Calculated properties

| compound | space group | case | theory | result |
|---|---|---|---|---|
| Mg3ZnO4 | R-3m | -1.6% uniaxial strain along [1-100] | PET-MAD-S 1.6+D3(BJ) (machine-learned potential) | E_strain 2.192 meV per atom; tension-positive uniaxial stress -4.909 GPa |
| α-Ti | P63/mmc | -1% uniaxial strain along [0001] | PET-MAD-S 1.6 (machine-learned potential) | E_strain 0.835 meV per atom; tension-positive uniaxial stress -1.568 GPa |
| Al5AsInSb5 | P3m1, trigonal | +1.5% isotropic strain within the (11-20) plane | r2SCAN | E_strain 4.735 meV per atom; mean in-plane normal stress in the tension-positive convention 1.703 GPa |
| Ca2SSe2Sn | Imm2, orthorhombic | +0.75% isotropic strain within the (001) plane | PBEsol | E_strain 0.931 meV per atom; mean in-plane normal stress in the tension-positive convention 0.785 GPa |
| stibnite (S3Sb2) | - | +1.5% isotropic strain within the (001) plane | r²SCAN+D4 | E_strain 2.101 meV per atom; mean in-plane normal stress in the tension-positive convention 0.895 GPa |
| cristobalite-type GeO2 | P4_12_12, tetragonal | -1.5% isotropic strain within the (100) plane | rev-vdW-DF2 | E_strain 1.315 meV per atom; mean in-plane normal stress in the tension-positive convention -1.003 GPa |
| AlAsGa2P2 | P3m1, trigonal | +3.6% equibiaxial strain in (0001), other strain components zero | PET-MAD-S 1.6 (machine-learned potential) | E_strain 29.41 meV per atom; mean in-plane normal stress in the tension-positive convention 5.751 GPa |
| bismuthinite (Bi2S3) | Pnma, orthorhombic | -0.75% isotropic strain within the (100) plane | MACE-MPA-0+D3(BJ) (machine-learned potential) | E_strain 0.761 meV per atom; mean in-plane normal stress in the tension-positive convention -0.675 GPa |